monoclinic HfO2, substitutional copper impurity at the hafnium site, N↑ − N↓ equivalent to 2 μB at q = -1 and 1 μB at q = -2, higher-lying local minimum at q = -1; DD-r²SCAN (remark: the host also self-traps holes; such values missed their lab check); vertical emission energy if radiative (hole capture at charge -2): 0.51 eV; vertical photoionization energy (hole release from charge -1): 3.27 eV